We ran r²SCAN+SOC on Hf-site Y (Y_Hf) in monoclinic HfTiTe4 in P2/m (1/4 substitution) and found that its density of states within about 0.4 eV of the Fermi energy is 0.294 states/eV per atom.